Simulation summary

## Be3Sb2 (beryllium antimonide) (space group Ia-3, cubic)
r2SCAN meta-GGA results
atomic volume: 19.1 Å³ per atom

## YRhPtSi2 (space group P4/nmm)
DFT (PBE) results
atomic volume: 17.0 Å³ per atom

## PdGaAl (space group F-43m, cubic)
r2SCAN meta-GGA results
atomic volume: 17.1 Å³ per atom

## Na2CuCl4 (space group C2/m, monoclinic)
r2SCAN meta-GGA results
atomic volume: 23.8 Å³ per atom

## FeRhO3 (space group R3c)
r²SCAN+U results
atomic volume: 10.4 Å³ per atom

## Li3Ni4RuO8 (space group R-3m, rhombohedral)
r2SCAN meta-GGA results
atomic volume: 8.8 Å³ per atom

## Ac2CuTl (space group P4/mmm)
DFT (PBEsol) results
atomic volume: 29.4 Å³ per atom

## NbVNi (space group R-3m, rhombohedral)
r2SCAN meta-GGA results
atomic volume: 13.9 Å³ per atom

## NaOH·2H2O (space group Pmn21, orthorhombic)
r²SCAN+rVV10 results
atomic volume: 9.0 Å³ per atom

## CuFe5O8 (space group R-3m)
r2SCAN meta-GGA results
atomic volume: 10.4 Å³ per atom

## MoBr2F (space group Cmcm)
r²SCAN+U+rVV10 results
atomic volume: 25.7 Å³ per atom

## CaMg2AlN3 (space group P63/mmc, hexagonal)
r2SCAN meta-GGA results
atomic volume: 12.2 Å³ per atom

## La4SbSe2S (space group I4/mmm)
DFT (PBE) results
atomic volume: 29.5 Å³ per atom

## Re5Os3Pd4 (space group P3m1)
r2SCAN meta-GGA results
atomic volume: 14.5 Å³ per atom

## CoSeBr2 (space group Fdd2, orthorhombic)
r²SCAN+rVV10 results
atomic volume: 23.7 Å³ per atom

## Na4Si5N8 (space group C2)
HSE06 hybrid DFT results
atomic volume: 10.9 Å³ per atom